At the HSE06 with spin-orbit coupling level, ordered Rb1.5Na0.5Pb2O3 (R3, #146) shows an overall share of the conduction edge's spins on one axis in HSE06 of 46 %, an excess of the least direct gap over the band gap with spin-orbit coupling in HSE06 of 0.01 eV and a valley splitting of the valence edge in HSE06 of 0.000 meV.